When a-GeAsSbTe (atomic ratio Ge:As:Sb:Te = 11:39:11:39) is calculated with r²SCAN with HSE06's shift (remark: a learned potential made the glass; this method failed a lab check: Tauc gap, between like materials), the computed Tauc bandgap Eg is 0.636 eV. When a-GeTe (atomic ratio Ge:Te = 36:64) is calculated with r²SCAN+rVV10 (remark: a learned potential made the glass), the volumetric mass density is 5.404 g/cm^3, the tensile modulus is 23.5 GPa, the CN_avg is 2.76, the average nearest-neighbor bond length is 2.681 Å and the ΔE_form is 0.0584 eV per atom. We ran r²SCAN with HSE06's shift on a-Zn19.4Ge10.4W7.5O62.7 (remark: a learned potential made the glass) and found that its computed Tauc bandgap Eg is 4.11 eV and its refractive index n at λ = 633 nm is 1.907. When a-Si–Al–O–N (35.3 at.% Si, 4.4 at.% Al, 26.5 at.% O and 33.8 at.% N) is calculated with r²SCAN with HSE06's shift (remark: a learned potential made the glass), the computed Tauc bandgap Eg is 5.00 eV and the refractive index n at λ = 633 nm is 1.821. When a-SiSbSe (atomic ratio Si:Sb:Se = 5:11:84) is calculated with r²SCAN with HSE06's shift (remark: a learned potential made the glass; this method failed a lab check: Tauc gap, between like materials), the computed Tauc bandgap Eg is 1.51 eV. When amorphous Ta45Al35La20 oxide is calculated with a learned potential, the volumetric mass density is 6.176 g/cm^3, the number of atoms per unit volume is 73.22 atoms/nm³ and the average cation coordination number is 5.704. We ran r²SCAN+rVV10 on a-Si:H (52 at.% Si and 48 at.% H, density 2.115 g/cm³) (remark: a learned potential made the glass) and found that its tensile modulus is 79.1 GPa, its CN_avg is 4.00, its average nearest-neighbor bond length is 2.305 Å, its ΔE_form is 0.222 eV per atom and its mean normal stress (positive in compression) is 7.9 GPa. When amorphous Y35Si30B20Al15 oxide is calculated with r²SCAN with HSE06's shift (remark: a learned potential made the glass), the computed Tauc bandgap Eg is 6.30 eV and the refractive index n at λ = 633 nm is 1.718. When a-GeSiAsTeSe (atomic ratio Ge:Si:As:Te:Se = 18:15:27:32.8:7.2) is calculated with HSE06 (remark: a learned potential made the glass), the computed electronic band gap ignoring tail states is 1.57 eV. We ran r²SCAN with HSE06's shift on amorphous Hf60Y34Si6 oxynitride with 50% N (remark: a learned potential made the glass) and found that its computed Tauc bandgap Eg is 3.52 eV and its refractive index n at λ = 633 nm is 2.371. When a-AgGeS (atomic ratio Ag:Ge:S = 24:24:52) is calculated with r²SCAN with HSE06's shift (remark: a learned potential made the glass), the refractive index n at λ = 1550 nm is 2.553. When a-PSeS (atomic ratio P:Se:S = 15:25:60) is calculated with r²SCAN+rVV10 (remark: a learned potential made the glass), the volumetric mass density is 2.596 g/cm^3, the tensile modulus is 10.3 GPa, the CN_avg is 2.15, the average nearest-neighbor bond length is 2.160 Å and the ΔE_form is 0.00152 eV per atom. When a-Zn18.7Ge8.2W6.4Si4.1O62.5 is calculated with r²SCAN+rVV10 (remark: a learned potential made the glass), the volumetric mass density is 5.218 g/cm^3, the tensile modulus is 71.2 GPa, the average cation coordination number is 4.42, the average nearest-neighbor bond length is 1.878 Å and the ΔE_form is -1.97 eV per atom. We ran r2SCAN on a-Si18B16.2Zr1.8O64 (remark: a learned potential made the glass) and found that its dielectric constant κ (static) is 4.01. We ran r²SCAN+rVV10 on amorphous Sb32Ge6Se62 (remark: a learned potential made the glass) and found that its volumetric mass density is 5.004 g/cm^3, its tensile modulus is 18.0 GPa, its CN_avg is 2.52, its average nearest-neighbor bond length is 2.585 Å and its ΔE_form is -0.193 eV per atom. When a-Si21.7B10Al3.9O64.3 is calculated with r²SCAN+rVV10 (remark: a learned potential made the glass), the volumetric mass density is 2.246 g/cm^3, the tensile modulus is 62.5 GPa, the average cation coordination number is 3.72, the average nearest-neighbor bond length is 1.576 Å and the ΔE_form is -2.85 eV per atom. We ran r²SCAN with HSE06's shift on a-SiSe (remark: a learned potential made the glass; this method failed a lab check: Tauc gap, between like materials) and found that its computed Tauc bandgap Eg is 1.87 eV. We ran r2SCAN on a-Si18.9K9.8P6.8Mg2.3O62.1 (remark: a learned potential made the glass) and found that its dielectric constant κ (static) is 5.51. When a-Zr0.54Ti0.46O2 is calculated with r²SCAN+rVV10 (remark: a learned potential made the glass), the volumetric mass density is 4.814 g/cm^3, the tensile modulus is 132 GPa, the average cation coordination number is 6.21, the average nearest-neighbor bond length is 2.056 Å and the ΔE_form is -3.49 eV per atom. We ran r2SCAN on a-GeTeSe (atomic ratio Ge:Te:Se = 25:30:45) (remark: a learned potential made the glass) and found that its dielectric constant κ (static) is 11.9. We ran r2SCAN on a-Si27.6K7.1Al2.6O62.7 (remark: a learned potential made the glass) and found that its dielectric constant κ (static) is 5.27. When a-GeAsTeSe (atomic ratio Ge:As:Te:Se = 28:6:20:46) is calculated with r²SCAN with HSE06's shift (remark: a learned potential made the glass), the refractive index n at λ = 1550 nm is 2.953. We ran r²SCAN+rVV10 on amorphous Zn38Ge30W20In12 oxide (remark: a learned potential made the glass) and found that its volumetric mass density is 5.630 g/cm^3, its tensile modulus is 68.7 GPa, its average cation coordination number is 4.63, its average nearest-neighbor bond length is 1.919 Å and its ΔE_form is -1.85 eV per atom. When a-Al12.9La12.9Ta10.1O64 is calculated with HSE06 (remark: a learned potential made the glass), the computed band gap (tail states included) is 5.17 eV. When a-Si–Zr–Y–O–N (25.3 at.% Si, 6.4 at.% Zr, 6 at.% Y, 41.7 at.% O and 20.5 at.% N) is calculated with r²SCAN with HSE06's shift (remark: a learned potential made the glass), the computed Tauc bandgap Eg is 4.10 eV and the refractive index n at λ = 633 nm is 1.885. We ran r²SCAN+rVV10 on a-Zr0.71Ti0.29O2 (remark: a learned potential made the glass) and found that its volumetric mass density is 5.109 g/cm^3, its tensile modulus is 135 GPa, its average cation coordination number is 6.35, its average nearest-neighbor bond length is 2.083 Å and its ΔE_form is -3.56 eV per atom. When amorphous La50Si43Ta7 oxide is calculated with a learned potential, the volumetric mass density is 4.953 g/cm^3, the number of atoms per unit volume is 67.70 atoms/nm³ and the average cation coordination number is 5.83. We ran r2SCAN on amorphous Hf71Lu29 oxynitride with 50% N (remark: a learned potential made the glass) and found that its dielectric constant κ (static) is 22.2. We ran r²SCAN with HSE06's shift on a-Si23.8Ge6.1B4.1O66 (remark: a learned potential made the glass) and found that its computed Tauc bandgap Eg is 5.93 eV and its refractive index n at λ = 633 nm is 1.503. When a-Zn22.2Ge11.1W4.4Al2O60.4 is calculated with r²SCAN with HSE06's shift (remark: a learned potential made the glass), the computed Tauc bandgap Eg is 3.86 eV and the refractive index n at λ = 633 nm is 1.914. We ran r²SCAN+rVV10 on a-Ti22.7Bi12.8O64.5 (remark: a learned potential made the glass) and found that its volumetric mass density is 5.959 g/cm^3, its tensile modulus is 89.0 GPa, its average cation coordination number is 5.68, its average nearest-neighbor bond length is 2.094 Å and its ΔE_form is -2.69 eV per atom. We ran r2SCAN on amorphous Mg61Si39 oxide (remark: a learned potential made the glass) and found that its energy of formation per atom is -2.927 eV per atom.